Calculated properties

Bi2O2Se (I4/mmm, no. 139) (uniaxial strain ∥ [100]: -0.5%) was studied in r2SCAN (remark: without LO-TO splitting), where its maximum zone-center phonon frequency (no LO-TO splitting) equals 436 cm⁻¹.
Al3P2As (P63mc, no. 186) was studied in PBEsol, where its transverse elastic wave velocity in the polycrystal equals 3.847 km s⁻¹ and its elastic-constant Debye temperature T_D equals 460.9 K.